Simulation summary

* SnW3Se8 [P-3m1]: optB88-vdW (remark: doubtful: it includes the strain energy of another functional's geometry) energy of mixing from SnSe2 and WSe2 in the P-3m1 structure 99.47 meV/atom